{"formula": "monoclinic ordered LiZnAs0.5P0.5", "sg": "Cm", "xc": "r2SCANh", "computed electronic band gap [eV]": 1.88}
{"formula": "tetragonal TaVPd2Si4", "sg": "P4/mmm", "xc": "PBEsol", "c33 [GPa]": 231.4, "c44 [GPa]": 48.86, "polycrystalline Poisson's ratio ν (Hill average)": 0.422}